* OH-terminated α-cristobalite SiO2(101) with 4.9 OH nm⁻² as single silanols, reaction O-InMe(dmp)* + H2O → O-In(OH)(dmp)* + CH4 (co-reactant's ligand exchange; following O-H* + InMe2(dmp) → O-InMe(dmp)* + CH4; the grafted In is bonded to one O of the surface; dmp = 3-dimethylaminopropyl), 1.63 nm² supercell: transition-state theory on r²SCAN+rVV10 (remark: this method missed its lab check on barriers) log10 of the rate of crossing the barrier in s⁻¹ (from the gas at 1 Torr, per free site, 100 °C) -4.9, log10 of the rate of crossing the barrier in s⁻¹ (from the gas at 1 Torr, per free site, 200 °C) -3.6, log10 of the rate of crossing the barrier in s⁻¹ (from the gas at 1 Torr, per free site, 300 °C) -2.8, log10 of the rate of crossing the barrier in s⁻¹ (from the gas at 1 Torr, per free site, 400 °C) -2.2, log10 of the rate constant of crossing the barrier in s⁻¹ (from the adsorbed state, 100 °C) -2.9, log10 of the rate constant of crossing the barrier in s⁻¹ (from the adsorbed state, 200 °C) 0.3